CsRb(BF4)2 (R-3m); r2SCAN meta-GGA; formation enthalpy -3.25 eV/atom
CsLuO2 (R3m); r2SCAN meta-GGA; formation enthalpy -2.83 eV/atom
ZrGeTe4 (Cmc21); r2SCAN+D4; formation enthalpy -0.60 eV/atom
NaTh2ScBi4 (R-3m); r2SCAN meta-GGA; formation enthalpy -0.70 eV/atom